First-principles data

At the HSE06+D3(BJ) level, YBiO2I2 (P4mm, no. 99) ((001) biaxial strain, ε = +3%) shows a lowest ω_opt(Γ) (< 0 if imaginary) of 36.98 cm⁻¹.

At the LDA+U level, MgCaO2 (R-3m, no. 166) (with the lattice vectors of MgCdO2) shows a lowest ω_opt(Γ) (< 0 if imaginary) of 227.1 cm⁻¹, a relative permittivity ε_r (electronic contribution, averaged over directions) of 3.633, a n_∞ (orientational average) of 1.906 and a birefringence Δn (n_e − n_o) of 0.005.

At the DFT (PBEsol) level, LiYPtPb (F-43m) (on the lattice of LiYPtSn) shows a lowest ω_opt(Γ) (< 0 if imaginary) of 116.2 cm⁻¹ and a birefringence Δn (n_e − n_o) of 0.000.

At the r2SCAN meta-GGA level, Cu2CdGeTe4 (I-42m, no. 121) (ε = +1.6% along [001], all other strain components zero) shows a lowest ω_opt(Γ) (< 0 if imaginary) of 45.79 cm⁻¹.

According to HSE12, ZrTaSi (I4/mmm, no. 139) ([001]–[100] shear strain: +4.5%) has a lowest ω_opt(Γ) (< 0 if imaginary) of 134.8 cm⁻¹.

According to HSE06 hybrid DFT, MgZrCo4 (F-43m, no. 216) (remark: doubtful: the run may have ended in a false, metastable or unconverged electronic or spin state) has a lowest ω_opt(Γ) (< 0 if imaginary) of -491.2 cm⁻¹.

At the rVV10 level, YCoH6 (R-3m, no. 166) shows a lowest ω_opt(Γ) (< 0 if imaginary) of 83.65 cm⁻¹.

At the PET-MAD-S 1.6 (machine-learned potential) level, RbScTe2 (R-3m) shows a lowest ω_opt(Γ) (< 0 if imaginary) of 71.70 cm⁻¹, a mean phonon thermal conductivity κ_ph at a temperature of 300 K of 3.263 W/m·K, a lattice contribution to the thermal conductivity normal to the c axis at 300 K of 3.460 W/m·K, a κ_ph ∥ c at 300 K of 2.868 W/m·K and a directionally averaged lattice thermal conductivity at 300 K without isotope scattering of 3.315 W/m·K.

At the MACE-MPA-0 (machine-learned potential) level, Ta2NbW3 (Cmmm, no. 65) shows a lowest ω_opt(Γ) (< 0 if imaginary) of 53.32 cm⁻¹.

According to HSE06 hybrid DFT, YNi4In (F-43m, no. 216) has a lowest ω_opt(Γ) (< 0 if imaginary) of 112.7 cm⁻¹.

According to DFT (PBEsol), La2PdZnAs2O2 (P-4m2, no. 115) (uniaxial strain ∥ [100]: +1.6%) has a lowest ω_opt(Γ) (< 0 if imaginary) of 52.99 cm⁻¹.

At the SevenNet-0 (machine-learned potential) level, NbNi2 (Cmcm, no. 63) ((001) biaxial strain, ε = +1.6%) shows a lowest ω_opt(Γ) (< 0 if imaginary) of 106.7 cm⁻¹.